Computed values

* dissociative ionization of gaseous Ge(O)H into GeO + H⁺ + 2 e⁻ by electron impact: r2SCAN-D4//ωB97X-D3(BJ) (remark: not checked against measurements) Eth (thermochemical, 0 K) 14.46 eV
* the gas-phase dissociative electron attachment e⁻ + Te(NH2) → Te + NH2⁻: PBE0-D3(BJ)//ωB97X-D3(BJ) (remark: not checked against measurements) Eth (thermochemical, 0 K) 1.72 eV
* the gas-phase dissociative electron attachment e⁻ + NiCl2(NH3) → NiCl(NH3)⁻ + Cl: PBE0-D3(BJ)//ωB97X-D3(BJ) (remark: not checked against measurements; a ground state's spin is unsure) Eth (thermochemical, 0 K) 2.94 eV
* gas-phase dipolar dissociation e⁻ + AlF3(CO) → AlF3⁻ + CO⁺ + e⁻: PBE0-D3(BJ)//ωB97X-D3(BJ) (remark: not checked against measurements) Eth (thermochemical, 0 K) 13.56 eV
* gas-phase dissociative electron attachment e⁻ + RhMeF2 → RhMeF + F⁻: PBE0-D3(BJ)//ωB97X-D3(BJ) (remark: not checked against measurements) Eth (thermochemical, 0 K) 0.80 eV
* gas-phase dissociative electron attachment e⁻ + GeMe2(NMe2) → GeMe(NMe2)⁻ + CH3: B2GP-PLYP-D3(BJ)//ωB97X-D3(BJ) (remark: not checked against measurements) Eth (thermochemical, 0 K) 1.40 eV
* gas-phase dissociative ionization e⁻ + BMe2(NEtMe) → BMe(NEtMe) + CH3⁺ + 2 e⁻: CCSD(T)//ωB97X-D3(BJ) (remark: not checked against measurements) Eth (thermochemical, 0 K) 14.14 eV
* the gas-phase dissociative ionization e⁻ + MoHF3 → MoHF2⁺ + F + 2 e⁻: B2GP-PLYP-D3(BJ)//ωB97X-D3(BJ) (remark: not checked against measurements) Eth (thermochemical, 0 K) 14.18 eV